GGA-PBE predicts that Sc6MgCdC2 (Fm-3m, cubic) has a volume of 19.3 Å³/atom.